Task: estimate the PET-OMat-S (machine-learned potential) result for Hf2MnFeRu4 (I4/mmm) (fixed Ta2MnFeRu4 cell).
Answer: frequency of the lowest Γ-point optical mode (negative values denote imaginary frequencies) 80.23 cm^-1

Q: What does PBEsol give for CoPt2Al4 (R-3m) ((0001) plane strained biaxially by -1.2%)?
A: The frequency of the lowest Γ-point optical mode (negative values denote imaginary frequencies) is 85.56 cm^-1.

Task: estimate the LDA result for Ga2AlP2Sb (Cm).
Answer: frequency of the lowest Γ-point optical mode (negative values denote imaginary frequencies) 70.26 cm^-1

Task: estimate the rVV10 result for VSn2Se6 (R-3) (remark: not the ground state; doubtful).
Answer: frequency of the lowest Γ-point optical mode (negative values denote imaginary frequencies) -78.23 cm^-1